First-principles data

At the r2SCAN+rVV10 level, InGaS2 (P-1) shows a net magnetic moment μ of 0.00 μB per atom.
At the r2SCAN level, Y2Al2I (P63/mmc) shows a ρ(300 K) of 28.0 μΩ-cm.
At the r2SCAN+rVV10 level, ZnSe₇ (C2) shows a D_calc of 5.01 g/cm^3 and a cohesive energy Ec of 2.71 eV per atom.
According to r2SCAN+rVV10, AgZn₂InTe₄ (I-42m) has an electron band mass of 0.10 m0.